* Sb4SeS5 in P1: HSE06 theoretical E_g^dir 2.08 eV
* Li2MnCl4 in Imma, no. 74: r2SCAN+U theoretical E_g^dir 4.38 eV
* SrHgTe2 in R-3m, no. 166: HSE06 theoretical E_g^dir 1.22 eV
* InSiTe3 in R-3, no. 148: HSE06+D3 theoretical E_g^dir 1.28 eV, mass per unit volume 6.03 g/cm3, decomposition energy (negative if stable) -74 meV atom⁻¹
* Ba2HgSb2 in Cmc21: HSE06 theoretical E_g^dir 0.50 eV
* TlSrF5 in P4/mmm: HSE06 theoretical E_g^dir 3.52 eV
* HgBrF in Pnma, no. 62: HSE06 theoretical E_g^dir 3.31 eV
* Na2CaO2 in Cc, no. 9: HSE06 theoretical E_g^dir 4.05 eV
* Lu2CdO4 in Fd-3m: HSE06 theoretical E_g^dir 3.83 eV
* RbBaLuF6 in P-6, no. 174: HSE06 theoretical E_g^dir 8.76 eV
* CsNaFe2O4 in P21: r²SCAN theoretical E_g^dir 2.64 eV
* CsAlTiO4 in F-43m, no. 216: r2SCANh theoretical E_g^dir 5.90 eV, mass per unit volume 3.29 g/cm3, decomposition energy (negative if stable) 5 meV atom⁻¹